First-principles data

* Sc4Ga4Ti8TaNb3Sb4O48 in Cm, #8: r2SCAN meta-GGA shear modulus G 101 GPa, Young's modulus E 259 GPa
* calcium palladium cadmium carbide (CaPd6CdC) in P4mm, #99: r2SCAN meta-GGA volume per atom 15 Å³/atom
* lutetium oxyselenide in P63/mmc, #194: r²SCAN+rVV10 ρ 9.54 g/cm3, energy relative to competing phases -88 meV/atom, cohesive energy 6.92 eV/atom
* Co3Zn intermetallic in Pm-3m, #221: r2SCAN meta-GGA net magnetic moment μ 1.3 μB per atom